First-principles data

At the r2SCAN level, K at an Ru site in a-Ru₈₀P₂₀ (unweighted average over sites) (remark: not checked against measurements; a learned potential made the glass; only 1 site gave a value; sites were chosen for an easy hop of the host's atom) shows a vacancy binding energy, E_b, with a neighbouring Ru vacancy (positive if attractive) of 1.11 eV. At the PBEsol on r²SCAN geometries level, Ta at an Ru site in a-Ru₅₀Ti₅₀ (unweighted average over sites) (remark: not checked against measurements; a learned potential made the glass; sites were chosen for an easy hop of the host's atom) shows a vacancy binding energy, E_b, with a neighbouring Ru vacancy (positive if attractive) of -0.20 eV. According to RPBE on r²SCAN geometries, Pt at an Ru site in a-Ru₅₀Ti₅₀ (unweighted average over sites) (remark: not checked against measurements; a learned potential made the glass; sites were chosen for an easy hop of the host's atom) has a vacancy binding energy, E_b, with a neighbouring Ru vacancy (positive if attractive) of 0.16 eV and an E_m (hop into adjacent Ru vacancy) of 0.55 eV. According to r2SCAN, Sn at an Ru site in a-Ru₄₆W₂₈N₂₆ (unweighted average over sites) (remark: not checked against measurements; a learned potential made the glass; only 1 site gave a value; sites were chosen for an easy hop of the host's atom) has a vacancy binding energy, E_b, with a neighbouring Ru vacancy (positive if attractive) of 0.68 eV. According to RPBE on r²SCAN geometries, Ta at an Ru site in a-Ru₃₇Ta₃₇N₂₆ (unweighted average over sites) (remark: not checked against measurements; a learned potential made the glass; only 1 site gave a value; sites were chosen for an easy hop of the host's atom) has a vacancy binding energy, E_b, with a neighbouring Ru vacancy (positive if attractive) of 0.10 eV. At the PBEsol on r²SCAN geometries level, Au at an Ru site in a-Ru₅₀Zr₅₀ (unweighted average over sites) (remark: not checked against measurements; a learned potential made the glass; sites were chosen for an easy hop of the host's atom) shows a vacancy binding energy, E_b, with a neighbouring Ru vacancy (positive if attractive) of 0.05 eV and an E_m (hop into adjacent Ru vacancy) of 0.85 eV.